First-principles data

When a substrate-free (11-20) slab of 8 cation planes cut from hexagonal La2O3 (space group P-3m1) (indexing cell 3.9 Å × 3.9 Å × 6.1 Å, H2O uptake of 2 per 41 Å² per side) is calculated with HSE06 on r2SCAN+rVV10 geometries (remark: not checked against measurements), the ΔE vs. bulk hexagonal (P-3m1) plus isolated H2O at 0 K is -28.5 meV per cation.